Computed values

A neutral Ca vacancy in CaIn5O8 (F-43m) (56-atom cell, from the pure elements) was studied in SevenNet-0 (machine-learned potential), where its formation energy equals 4.86 eV.